DFT results

Na2ZnGeSeS3 (Cm) by DFT-r2SCAN → Ge-site bond length averaged over the 4 nearest neighbours 2.266 Å
W3Rh5 (Amm2), at 4.5 GPa by DFT-HSE06 → density of electronic states g(E) within roughly 0.2 eV on either side of the Fermi level 0.573 states/eV per atom
NbPtAl2 (P4/mmm), -0.75% uniaxial deformation along [001] by DFT-HSE06 → volume per atom 15.4 Å^3/atom
cubic perovskite CsCaCl3 (Pm-3m) by G0W0+BSE → EB of the lowest-lying direct exciton 1.370 eV, first bright exciton energy EX 7.384 eV, refractive index n at 589 nm with electron-hole interaction 1.675; vs experiment: refractive index 1.603 (at 589 nm)
VTe2 (P-6m2), (0001) plane strained biaxially by +2%, remaining dimensions unchanged by DFT-HSE06 → highest spin magnetic moment among all atomic sites 1.505 μ_B
WRuIr2 (I-4m2) by HSE12s → lowest Γ-point phonon frequency excluding acoustic modes (imaginary reported as negative) 103.8 1/cm
Ba4CdTe5 (I4/mmm) by DFT-PBEsol → ΔEf -1.40 eV/atom
GeSiN2O (Cc), constrained to the TiSiN2O lattice by DFT-HSE06 → theoretical VBM–CBM gap 4.58 eV